hessite (silver telluride) (under biaxial strain of +0.8% in the (010) plane) was studied in r2SCAN, where its elastic strain energy equals 0.887 meV/atom and its average in-plane normal stress (+ tensile, − compressive) equals 0.775 GPa. tetragonal zirconia (under biaxial strain of -1.5% in the (001) plane) was studied in PBEsol, where its elastic strain energy equals 9.551 meV/atom and its average in-plane normal stress (+ tensile, − compressive) equals -8.949 GPa.